Formula; Functional; Remark; Thermochemical threshold energy at 0 K [eV]
the gas-phase dissociative electron attachment e⁻ + SnMe3Ph → SnMe3 + Ph⁻; B2GP-PLYP-D3(BJ)//ωB97X-D3(BJ); not checked against measurements; 2.44